Nb4Co3Ir5 in P2/m, #10 was studied in DFT-r2SCAN (remark: doubtful: the cell and its end members may not have kept one structure), where its ΔE_mix vs. Fd-3m NbCo2 and Fd-3m NbIr2 equals -144.5 meV/atom.